Simulation summary

Calculations on Ga2AlB2N5 [Cm] with HSE06 yield a V/N of 8.8 Å³/atom. Calculations on Nb₂AlSiGe [Imm2] with PBEsol yield a V/N of 15.7 Å³/atom. Calculations on MgCdZn₂Se₄ [P4̄2m] with PET-MAD-S 1.6+D3(BJ) (machine-learned potential) yield a V/N of 24.6 Å³/atom. With PBEsol, we obtain for PtSiS [Pca21] (at 15 GPa) a V/N of 14.8 Å³/atom.